Computed values

SevenNet-l3i5 (machine-learned potential) gives the calcium platinum nitride Ca₂PtN₂ (I4/mmm) a cell volume per atom of 17 Å^3/atom. SOGGA predicts that TaZr₃ intermetallic (Pmm2) has a cell volume per atom of 21 Å^3/atom. DFT (r2SCAN) predicts that W3V (Cmcm) has a cell volume per atom of 15 Å^3/atom. DFT (PBEsol) predicts that PbN₃Cl (P2₁/m) (uniaxial [001] strain of +1.6%) has a cell volume per atom of 17 Å^3/atom. GFN1-xTB (tight binding) predicts that Ge₂Si₃ (Imma) has a cell volume per atom of 23 Å^3/atom. PET-OMat-S (machine-learned potential) gives Ga2NSb (Pmc21) (+2.4% uniaxial strain along [100]) a cell volume per atom of 19 Å^3/atom. OFR2 predicts that the niobium tungsten molybdenum carbide Nb₂W₂MoC₅ (P3m1) has a cell volume per atom of 11 Å^3/atom. DFT (PBEsol) predicts that MgCd₇SSe₇ (P3m1) ((0001) plane strained biaxially by -1%) has a cell volume per atom of 27 Å^3/atom.